Relaxed structures from a DFT study of these cases:
- a Si dangling bond (backed by one Ge, one O and one Si) with As in place of the Si near the interface of HfO2/SiO2 on Si0.5Ge0.5(001) strained to Si
- a Si dangling bond (backed by one Ge, one O and one Si) near the interface of HfO2/SiO2 on Si0.5Ge0.5(001) strained to Si

They can include metastable forms and reference structures, such as a clean host or a free molecule. Learned potentials proposed many of the starting structures, and made any amorphous part.

A periodic cell (AsGe40H3Hf33O130Si81, charge -2), relaxed in HSE06:
288
Lattice="10.8885 0 0 0 10.8885 0 1.0953 -0.3708 38.3968" pbc="T T T"
O 2.895 2.762 0.017
O 8.366 8.142 0.059
Si 9.509 9.293 0.142
Si 4.077 3.878 0.173
Si 2.022 7.092 0.246
Si 1.646 1.757 0.3
Si 4.087 9.47 0.256
Si 7.259 6.997 0.367
Si 7.525 1.834 0.452
Si 9.159 3.643 0.467
Si 0.26 8.148 1.45
Si 2.891 0.124 1.529
Si 8.534 0.072 1.582
Si 5.696 2.787 1.569
Si 3.081 5.523 1.578
Ge 5.658 8.263 1.56
Ge 0.127 2.835 1.7
Si 8.363 5.447 1.705
Si 4.312 1.419 2.942
Ge 1.595 9.55 2.915
Ge 1.615 4.241 2.999
Si 9.824 6.834 2.955
Ge 7.077 9.642 2.971
Ge 9.806 1.351 3.132
Ge 6.986 4.127 3.094
Ge 4.372 6.869 3.051
Si 2.981 2.792 4.334
Si 8.453 8.215 4.323
Si 5.652 0.075 4.377
Si 0.245 5.552 4.431
Si 2.988 8.265 4.385
Ge 0.322 -0.005 4.485
Si 8.426 2.78 4.451
Ge 5.699 5.529 4.531
Ge 7.046 1.408 5.804
Ge 1.684 1.461 5.84
Ge 4.254 4.136 5.838
Si 9.803 4.159 5.809
Ge 1.644 6.902 5.809
Ge 9.74 9.549 5.828
Si 4.341 9.599 5.804
Ge 7.137 6.927 5.86
Si 3.033 0.073 7.229
Si 8.432 0.081 7.216
Si 0.252 2.809 7.215
Ge 5.688 2.795 7.235
Si 8.489 5.512 7.225
Si 2.986 5.559 7.245
Si 5.689 8.258 7.228
Ge 0.262 8.232 7.266
Si 9.78 1.449 8.588
Ge 1.645 4.171 8.626
Ge 7.095 4.181 8.629
Si 4.366 6.877 8.636
Ge 7.101 9.597 8.63
Ge 4.339 1.435 8.686
Ge 9.783 6.866 8.7
Ge 1.646 9.641 8.661
Si 11.096 0.117 10.005
Si 8.43 2.767 10.007
Si 5.731 5.533 10.038
Si 3.014 8.224 10.021
Ge 5.766 0.09 10.086
Si 3.051 2.885 10.063
Ge 11.174 5.501 10.112
Si 8.456 8.28 10.087
Ge 1.616 1.501 11.34
Ge 4.377 9.574 11.438
Ge 9.702 4.133 11.458
Si 4.448 4.195 11.486
Ge 1.67 6.916 11.502
Ge 7.116 6.866 11.474
Si 9.787 9.671 11.457
Ge 7.128 1.469 11.55
Si 3.012 0.159 12.675
Ge 11.103 2.776 12.845
Si 3.068 5.533 12.849
Si 11.09 8.268 12.819
Si 8.464 5.529 12.936
Ge 5.752 8.225 12.93
Si 8.436 0.046 12.965
Si 5.766 2.84 12.962
Ge 1.706 9.635 14.028
Ge 1.585 4.262 14.149
Si 4.327 1.395 14.173
Si 9.911 6.858 14.264
Ge 9.814 1.38 14.378
Ge 4.292 6.911 14.38
Ge 7.178 4.16 14.459
Ge 7.111 9.579 14.478
Si 2.683 2.57 15.381
As 0.87 6.129 15.44
Si 0.641 0.204 15.512
Si 3.343 8.81 15.519
Si 5.119 10.492 15.519
Si 5.929 5.818 15.678
Si 8.797 2.931 15.85
Si 8.343 7.872 15.761
O 1.666 1.403 15.915
O 7.106 6.862 16.105
O 3.162 3.279 16.76
O 9.839 3.763 16.755
H 5.378 0.076 16.909
O 7.875 2.011 16.861
O 11.286 10.262 16.909
O 2.605 8.722 17.013
O 5.16 5.464 17.073
O 8.977 8.191 17.25
Si 1.346 9.328 17.85
O 6.067 3.296 18.187
Si 2.484 3.379 18.235
O 0.949 3.833 18.246
O 9.889 5.883 18.152
Si 7.507 2.567 18.337
Si 10.189 4.271 18.398
Si 5.149 4.592 18.417
Si 9.833 7.45 18.427
O 11.295 8.17 18.49
O 2.677 1.916 18.919
O 8.749 3.429 18.914
O 3.628 4.339 18.943
O 1.986 10.22 19.05
O 7.146 1.351 19.321
O 5.953 5.404 19.582
Si 2.067 0.749 19.82
O 9.091 7.685 19.904
O 10.492 4.532 20.142
O 11.441 1.224 20.184
O 6.651 9.916 20.332
O 9.09 0.24 20.637
Si 7.471 0.422 20.563
Si 6.318 5.108 21.111
O 2.913 0.578 21.191
Si 10.339 0.995 21.302
Si 9.223 7.909 21.489
O 7.763 4.591 21.587
O 5.22 4.076 21.742
Hf 5.958 8.694 21.664
Hf 9.782 4.429 21.84
O 6.229 6.585 21.795
O 10.311 8.934 21.926
O 7.1 1.051 21.998
O 3.209 5.729 21.991
O 9.977 2.374 22.154
O 4.073 8.214 22.21
O 7.842 8.387 22.31
O 9.407 6.503 22.357
O 2.804 3.12 22.498
Si 3.846 4.335 22.507
O 1.491 7.658 22.49
O 10.963 0.252 22.613
Si 2.957 7.155 22.689
O 5.36 10.214 22.914
Hf 3.118 0.997 23.084
O 11.238 4.72 23.367
Hf 11.536 9.23 23.434
Hf 7.577 6.474 23.519
O 2.549 9.933 23.61
Hf 6.541 0.783 23.863
O 4.873 1.909 23.892
O 1.548 1.77 24.014
O 6.412 4.93 24.139
Hf 10.387 1.543 24.189
O 3.805 4.57 24.161
O 8.36 1.937 24.325
O 8.81 4.821 24.315
O 5.851 7.543 24.285
Hf 1.798 3.789 24.439
O 3.302 7.178 24.363
Hf 4.409 9.136 24.431
Hf 10.389 5.999 24.936
O 8.658 7.375 25.012
O 11.405 7.829 24.97
O 10.604 10.622 25.03
O 6.189 10.088 25.225
Hf 7.485 3.574 25.308
Hf 5.019 5.893 25.284
O 3.697 0.301 25.39
O 10.976 3.03 25.549
O 1.334 5.463 25.687
O 6.54 1.623 25.863
Hf 4.509 2.173 26.012
O 2.678 2.98 26.185
O 5.561 3.981 26.272
Hf 2.103 7.284 26.293
O 3.671 8.733 26.337
O 6.656 6.26 26.635
O 3.711 5.995 26.804
O 8.592 9.742 26.801
O 9.783 6.003 26.855
Hf 8.29 7.541 27.009
Hf 10.51 10.413 27.073
Hf 6.816 10.626 27.063
O 1.442 0.751 27.177
O 7.961 3.73 27.22
O 1.26 9.107 27.174
Hf 3.006 10.445 27.209
O 9.919 1.437 27.372
Hf 0.921 2.692 27.436
O 4.655 0.896 27.675
O 6.487 8.812 27.876
Hf 6.49 4.897 28.191
O 9.961 7.925 28.292
O 1.881 6.858 28.355
O 7.247 1.121 28.505
O 10.375 3.907 28.49
O 2.226 3.768 28.619
Hf 8.858 2.493 28.683
O 4.888 3.672 28.811
Hf 3.356 5.458 28.785
O 8.025 6.148 28.82
Hf 9.96 5.865 28.994
O 5.197 6.39 29.148
O 2.763 9.681 29.178
O 10.607 10.313 29.177
Hf 11.698 8.503 29.268
Hf 5.581 1.864 29.514
O 0.922 1.857 29.689
O 7.286 3.456 29.724
Hf 5.772 8.318 29.697
O 5.388 10.467 29.965
O 3.723 1.489 30.23
O 11.031 6.94 30.409
Hf 2.361 2.967 30.505
O 9.26 1.854 30.574
O 2.877 5.106 30.681
O 7.38 8.212 30.697
Hf 3.588 10.342 30.829
Hf 10.888 0.476 30.884
O 9.549 4.612 31.08
O 4.416 8.466 31.208
O 0.916 9.347 31.186
O 5.861 2.479 31.565
Hf 7.932 3.233 31.701
O 1.947 0.828 31.933
O 1.084 3.671 31.982
Si 10.599 4.473 32.284
Si 7.727 8.412 32.258
O 3.533 3.395 32.37
O 7.1 4.916 32.424
Hf 11.175 7.854 32.444
O 9.187 7.854 32.516
O 9.894 0.093 32.595
O 2.417 7.205 32.572
O 7.482 9.954 32.652
Si 4.842 2.597 32.836
Hf 2.527 5.18 32.77
O 11.259 5.801 32.911
O 7.837 1.71 32.953
O 3.239 9.837 33.015
O 6.532 7.59 33.083
O 4.257 1.127 33.216
Si 8.431 0.252 33.251
Si 2.757 0.467 33.314
O 4.766 5.951 33.275
Hf 4.082 7.947 33.266
O 9.824 3.571 33.416
Si 6.413 5.94 33.43
O 5.45 3.307 34.173
O 11.215 8.699 34.243
O 1.955 0.775 34.646
O 2.469 5.225 34.735
O 7.228 5.854 34.843
O 8.294 0.078 34.876
Si 10.033 3.433 35.07
O 3.45 7.636 35.126
O 11.553 2.872 35.428
O 8.835 2.509 35.591
O 9.676 4.913 35.597
O 9.303 7.466 35.577
O 3.523 2.534 35.665
Si 5.147 2.796 35.709
Si 10.797 8.142 35.691
O 6.238 1.575 35.836
Si 2.001 1.939 35.785
Si 8.532 6.061 35.806
Si 2.487 6.473 35.759
Si 7.849 1.251 35.895
O 11.867 6.989 36.051
O 10.866 9.223 36.932
O 5.491 3.795 36.952
O 1.939 1.242 37.243
O 2.929 5.933 37.225
O 7.938 5.988 37.312
O 8.178 0.811 37.4
H 5.784 9.653 37.41
H 10.713 3.684 37.524
O 4.066 7.983 38.217
